Simulation summary

α-cristobalite SiO2(101) surface with 4.9 single silanol groups per nm², C atom (in C6H17HfN2O2; bonded to 2 H, N and C; one of 2 alike) of the adsorbed product of the step O-Hf(NEtMe)3* + H2O2 → O-Hf(NEtMe)2(OOH)* + HNEtMe (earlier: Hf(NEtMe)4 binds at O-H and loses NEtMe as HNEtMe), coverage = 0.61/nm2 by HSE06 ΔSCF on r²SCAN+rVV10 geometries (remark: its lab check passed, but had no case like this; the product may have lower forms) => C 1s binding energy (referenced to the vacuum level of the adsorbate-free surface, calibrated to one measured line) 290.66 eV
cleavage of the Si–H bond in the Si(SiH3)(OH)2–H cluster model of silicon by F⁻ in aqueous solution, explicit solvation by 3 further H2O, 1 mol dm⁻³ etchant, by an associative mechanism by PBE0-D3(BJ)/SMD//B3LYP-D4 (remark: this method missed its lab check) => relative Gibbs energy of the post-reaction complex (25 °C, separated reactants as zero) -60.3 kJ/mol
gaseous CrO2I2, name: diiododioxochromium by ωB97M-V//ωB97X-D3(BJ) (remark: not checked against measurements; the double hybrid and the other functionals disagree; spin-contaminated) => IP_vert 9.62 eV
aqueous cleavage of the Al-O bond of Al(OH)2(H2O)-OSi(OH)3 (a cluster model of a silicate of Al) by acid hydrolysis with H3O⁺, 3 extra explicit H2O, [etchant] = 1 M, hydrolysis pathway by ωB97M-V/SMD//B3LYP-D4 (remark: this method missed its lab check; includes the metal's uptake of water; the metal may hold too few waters; forms with a further bridge, which can be much lower, were left out) => E_elec(RC) rel. to isolated reactants -108.3 kJ/mol, ΔE_elec(TS, Al–O cleavage) vs. separated reactants -45.4 kJ/mol, relative electronic energy of the product complex (separated reactants set to zero) -58.2 kJ/mol
graphite cut parallel to the (0001) plane, one impact of a neutral 5 eV Ar atom, snapshot at maximum force on the projectile, 45° off normal, 0 K slab, initial line of flight 2.00 and 1.01 Å from two outermost-layer C atoms by RPBE on r²SCAN geometries (remark: not checked against measurements; one trajectory, not a mean) => potential energy V (zero for the slab at rest with the projectile far away) 2.19 eV
antiparallel bilayer SnSe2 with AbC AcB stacking, ε_xx = ε_yy = +2%, atomic planes listed from the bottom, A/B/C for anions and a/b/c for cations by rev-vdW-DF2 with spin-orbit coupling (remark: not checked against measurements) => calculated bandgap energy 0.54 eV
RuSi (ruthenium monosilicide) (Pm-3m, cubic), V_Ru–O complex, O coordinated by 2 Si and 1 Ru by PBEsol on rescaled r²SCAN geometries (remark: not checked against measurements) => ZPE-uncorrected E_bind(O_i–vacancy) with attraction taken as positive 2.55 eV, vacancy trap binding energy for the oxygen interstitial (attraction positive, r2SCAN ZPVE included) 2.57 eV
MoSi2 (moly disilicide) (I4/mmm, tetragonal), Ge substitutional on Si (GeSi) by optB86b-vdW on r²SCAN geometries (remark: not checked against measurements; may not be converged with the cell's size) => heat of solution of germanium (references: bulk Ge and bulk Si) 0.60 eV
Ru (elemental ruthenium) (P6_3/mmc, hexagonal), uniaxial deformation normal to the (0001) planes, Poisson effect suppressed by PBEsol (remark: past the first instability in r2SCAN) => true tensile stress at 9% strain 44.3 GPa, true tensile stress at 12% strain 52.3 GPa, true tensile stress at 15% strain 57.2 GPa, true tensile stress at 18% strain 59.2 GPa, true tensile stress at 21% strain 58.8 GPa, true tensile stress at 24% strain 57.4 GPa
SiC (carborundum) (P6_3mc, hexagonal), γ-line for a rigid shift of 1/3[2-1-10] on the (0001) plane, 4H polytype, shuffle set, 2% biaxial tensile strain by HSE06 on r²SCAN geometries (remark: not checked against measurements) => unstable stacking-fault energy, relaxed only along the normal 4407 mJ/m²
amorphous HfO2 on amorphous Al2O3, Hf atom (bonded to 6 O at 2.01 to 2.40 Å; 2.3 Å from the defect's centre; 4.8 Å into the amorphous HfO2 from the interface) at an O vacancy (charge +2; 3.1 Å into the amorphous HfO2 from the interface) in a stack by HSE06 (remark: one small model of the interface) => hafnium partial atomic charge (IAO scheme, ground state) 1.56 e
amorphous HfO2 with 6.7 F per nm², ligand transfer F* + Al(C2H5)3 → C2H5* + AlF(C2H5)2, which hands C2H5 to a top Hf atom (originally bonded to 5 F and 1 O), 1.19 nm² cell by r²SCAN+rVV10 (remark: one patch of a glass that a learned potential made; the surface is metastable, as it has a lower form) => r(C-Hf) at the TS, bond formed 2.42 Å, r(Al-F) at the TS, bond formed 1.80 Å, Al-C separation at the saddle point (bond broken in the reaction) 2.28 Å, F-Hf separation at the saddle point (bond broken in the reaction) 2.12 Å, ν_imag of the transition state (lower bound) 80 cm-1
free pair of neutral nitrogen and iridium atoms, head-on impact, CM-frame energies, lowest electronic state obtained by scalar-relativistic PBE0 (remark: not checked against measurements; lacks spin-orbit coupling, which matters here) => internuclear separation at closest approach for E = 1 eV 1.277 Å, internuclear separation at closest approach for E = 3 eV 1.244 Å, internuclear separation at closest approach for E = 10 eV 1.163 Å, internuclear separation at closest approach for E = 30 eV 1.035 Å, internuclear separation at closest approach for E = 100 eV 0.849 Å
Pca2₁ Hf0.5Zr0.5O2 with 6.25% Sc on cation sites, compensated by vacancies on 1.56% of O sites, +1% biaxial strain relative to the polar phase's (111) plane, lowest-energy orientation for this phase, one Hf15Zr15Sc2O63 SQS cell by r²SCAN+rVV10 => average effective coordination number of O 3.4, average bond distance of O to its bonded neighbors 2.140 Å
(110) surface of molybdenum carrying 0.9 F per nm² on the terrace, etch step *Mo + *F → MoF(g) (the Mo is an adatom, and takes F from the terrace), surface area of 1.12 nm² per cell by transition-state theory on RPBE//r²SCAN+rVV10 (remark: not checked against measurements; a higher saddle may lie on the way; the products lie above the transition state) => decimal logarithm of the rate constant for surmounting the barrier (s⁻¹) at T = 25 °C 7.9, decimal logarithm of the rate constant for surmounting the barrier (s⁻¹) at T = 250 °C 10.1, decimal logarithm of the rate constant for surmounting the barrier (s⁻¹) at T = 600 °C 11.3
gaseous H2Se⁺, doublet, cation of: hydrogen selenide by ωB97X-D3(BJ) => Se–H distance (center to ligand) 1.479 Å, θ(H–Se–H) 92 deg
gaseous Al2(C7H10F6NO2)2(Me)4 in the saturated vapor over solid Al2(C7H10F6NO2)2(Me)4 (C7H10F6NO2 has SMILES COCCNCC([O-])(C(F)(F)F)C(F)(F)F), molecular crystal, space group P21/c, Z = 2 in the primitive cell, hypothetical structure based on the In analogue by r²SCAN+rVV10//rev-vdW-DF2 (remark: the same calculation in rev-vdW-DF2 missed its lab check on differences between like compounds; melting and decomposition are ignored) => mole fraction at the temperature giving a vapor pressure of 1 Torr 3.6e-08
a-Al2O3 with a surface OH coverage of 7.2 per nm², reaction [C5H7O2]* + Ru(EtCp)2 → EtCp* + [C5H7O2]Ru(EtCp)* (Ru(EtCp)2 = bis(ethylcyclopentadienyl)ruthenium) at a full inhibitor layer of acetylacetone (enol) (bound by Hacac + OH* → C5H7O2* + H2O; 3.6 per nm²), 10 Pa gas pressure, 1.11 nm² cell by transition-state theory on rev-vdW-DF2//r²SCAN+rVV10 (remark: not checked against measurements; a surface atom is drawn up, over an unknown barrier; crowded by its periodic images; from a constrained structure, not a true saddle; one patch of a glass that a learned potential made; the slab has a lower form; with estimated vibrations) => Arrhenius activation energy of the surface reaction starting from the adsorbed state at 250 °C 4.08 eV, decadic logarithm of the rate coefficient in s⁻¹ for reaction out of the adsorbed state at 250 °C -27.4
a-InGaZnO4, Ga atom (bonded to 4 O; 3.14 Å from the defect) at interstitial H (charge +1; as a hydroxyl; nearest metals In at 2.5 Å, In at 2.7 Å, Ga at 2.7 Å, Ga at 2.9 Å and In at 3.1 Å) by r2SCAN (remark: not checked against measurements; a learned potential made the glass; without the cell's charged background, about 0.2 eV higher per unit of positive charge; with the core hole its sign may differ) => Ga 1s binding energy shift without final-state effects, relative to the Ga average in the defect-free film -0.01 eV, change in the atom's initial-state Ga 1s binding energy on introducing the defect 0.09 eV
the gas-phase dissociation WCl5(OH2)⁺ → WCl4(OH2) + Cl⁺ by ωB97M-V//ωB97X-D3(BJ) (remark: not checked against measurements; a structure keeps a stray imaginary mode) => dissociation energy D_0 7.11 eV
(CH3)2NNH2 adsorbed on W(110) by rev-vdW-DF2 => ZPE change on adsorption 0.06 eV, q_Bader(ads) 0.04 e, adsorption-induced work function shift Δφ for a surface area of 1.14 nm² per adsorbate -1.41 eV, highest harmonic wavenumber of the adsorbate 3332 cm-1
AlH(CH3)* fragmentation step giving AlH* + CH3* on an IrAl(110) slab with an Al/Ir mixed termination by harmonic transition-state theory on rev-vdW-DF2 (remark: this method missed its lab check on barriers; the barrier may be far too high, as the path may not begin at the reactant's lowest pose; an earlier saddle may be higher) => log10(k_rev/s⁻¹) at 300 °C, per site at unit coverages 7.0
amorphous Si3N4 with 4.3 NH2 and 4.3 NH per nm², bis(acetylacetonato)dioxomolybdenum adsorbed, 2.33 nm² cell by transition-state theory on optB88-vdW//r²SCAN+rVV10 (remark: not checked against measurements; one patch of a glass that a learned potential made; the slab has a lower form) => activation energy for molecular desorption from the Arrhenius equation at 250 °C 1.26 eV, log10 k_des (k_des in s⁻¹) for desorption of the intact molecule at 150 °C 4.5, log10 k_des (k_des in s⁻¹) for desorption of the intact molecule at 250 °C 7.4, log10 k_des (k_des in s⁻¹) for desorption of the intact molecule at 350 °C 9.3, log10 k_des (k_des in s⁻¹) for desorption of the intact molecule at 450 °C 10.7
Si(100)-2×1:H, with a single H on every dimer atom, reaction Si-H* + Ru(dmbd)(CO)3 → Si-Ru(CO)3(dmbd·H)* (Ru(dmbd)(CO)3 = tricarbonyl(2,3-dimethylbutadiene)ruthenium), 10 Pa gas pressure, 1.18 nm² cell by transition-state theory on optB88-vdW//r²SCAN+rVV10 (remark: r2SCAN+rVV10 missed its lab check on sticking probabilities; the product can fall back, so it assumes a further step that takes 1 s; the saddle may be that of another motion) => log10 of the net rate per site in s⁻¹ at 150 °C, for this reaction in the absence of competing ones -10.5, log10 of the net rate per site in s⁻¹ at 250 °C, for this reaction in the absence of competing ones -11.1, log10 of the net rate per site in s⁻¹ at 350 °C, for this reaction in the absence of competing ones -11.5, log10 of the net rate per site in s⁻¹ at 450 °C, for this reaction in the absence of competing ones -11.8
monoclinic ZrO2 (P21/c), interstitial H, charge 0, spin 1/2, about C1 symmetry, nucleus: O with 4 Zr at 2.15 to 2.26 Å, 3.88 Å from the atom with the most spin by PBEsol on HSE06 geometries (remark: this charge is never the stable one) => isotropic ¹⁷O hyperfine constant A_iso 0.21 MHz, anisotropic part b of the ¹⁷O hyperfine interaction (A∥ = a_iso + 2b) -2.75 MHz, ¹⁷O nuclear quadrupole coupling e²Qq/h -0.54 MHz, site spin magnetisation (Voronoi-cell integration) 0.030 electrons
gas-phase dissociative ionization e⁻ + MoCl3(PMe3) → MoCl2(PMe3)⁺ + Cl + 2 e⁻ by B2GP-PLYP-D3(BJ)//ωB97X-D3(BJ) (remark: not checked against measurements; a ground state's spin is unsure) => thermochemical threshold at 0 K 10.44 eV
wurtzite-type Al0.75Sc0.25N substituted with calcium on 6.25% of the cation sites and compensating nitrogen vacancies on 2.08% of the nitrogen sites, cell and ions relaxed to zero stress, one Al33Sc12Ca3N47 SQS cell, single ferroelectric domain by LDA (remark: not checked against measurements) => piezoelectric coefficient e33 2.69 C m⁻², piezoelectric coefficient e31 -0.72 C m⁻², piezoelectric coefficient e15 -0.37 C m⁻², thin-film piezoelectric stress constant e31,f (clamped) -2.35 C m⁻²
polar orthorhombic HfO2 (space group Pca2_1) with 6.25% of the cations replaced by Y and 6.25% by Nb, one Hf28Y2Nb2O64 quasi-random supercell as a single-domain (001) film, equibiaxial strain of -2%, Voigt axes set with 1 on the long axis and 3 on the polarization vector counted from the fluorite structure by r²SCAN+rVV10 (remark: not checked against measurements) => second-order elastic constant C44 98 GPa, second-order elastic constant C55 107 GPa, second-order elastic constant C66 155 GPa
amorphous InGaZnO_x (In/Ga/Zn molar ratio 1/1/2), O atom (neighbours Ga at 1.80 Å (which has 4 O), Zn at 1.91 Å (4 O), Zn at 1.95 Å (4 O)), sample 4, generated by quenching, no defect introduced, smeared by 1 eV, energy axis anchored to the peak position measured for ZnO by r²SCAN with half a core hole (remark: such values missed their lab check; a learned potential made the glass) => O K-edge absorption threshold (taken at a cross-section of 0.25 Mb) 532.30 eV, center of mass of the O K-edge XAS spectrum between 528 and 548 eV 538.92 eV, O K-edge XAS peak position (1st of 2 peaks) 536.5 eV, position of the 2nd of 2 oxygen K-edge absorption peaks 540.5 eV
GaN(10-10), with one NH2 on each top Ga and one H on each top N, surface Ga atom (bonded to 4 N; 1.7 Å below the surface's top heavy atom; one of 6 alike) by HSE06 ΔSCF on r²SCAN+rVV10 geometries (remark: its lab check passed, but had no case like this) => Ga 2p3/2 BE shift from the substrate signal 0.09 eV
rutile tin(IV) oxide (P4_2/mnm, tetragonal), defect pair of a N substitutional on O and a Zn substitutional on Sn (NO–ZnSn), charge +3, atom: O with 1 N at 1.28 Å and 2 Sn at 2.35 to 2.40 Å, 1.3 Å from the defect by r²SCAN ΔSCF (remark: such values missed their lab check) => initial-state term of ΔE_B(O 1s) (defective minus perfect crystal) 3.75 eV
gas-phase dissociation ZnEt2(NMe3)⁺ → ZnEt2⁺ + NMe3 by ωB97M-V//ωB97X-D3(BJ) (remark: not checked against measurements) => dissociation energy D_0 1.62 eV